| Compound | Theory | Polycrystalline P-wave velocity [km/s] | Transverse sound velocity v$_t$ of the polycrystalline aggregate [km/s] | Elastic-constant Debye temperature T$_D$ [K] | experimental value |
|---|---|---|---|---|---|
| simple cubic As | DFT-LDA | 4.841 | 2.580 | 320.8 | As (R-3m): Debye temperature 275 K (calorimetric, fit at T near theta/2) |